Simulation summary

HSE06 on r2SCAN geometries run on InGaZnO4 in the amorphous phase, Ga atom (bonded to 4 O; 3.80 Å from the defect) at an O vacancy (charge +2; the missing O was bonded to 2 Ga and 1 Zn; nearest metals Ga at 1.6 Å, Zn at 1.9 Å, Zn at 2.5 Å, Ga at 2.8 Å and Zn at 3.1 Å) (remark: such values missed their lab check; a learned potential made the glass; includes a lasting rearrangement of the glass) finished: ⁷¹Ga quadrupolar coupling constant C_Q = 15.2 MHz